Calculated properties

Task: estimate the r2SCAN+rVV10 result for Hf₃ZnO [Cmcm].
Answer: shear modulus 92 GPa and Young's modulus 232 GPa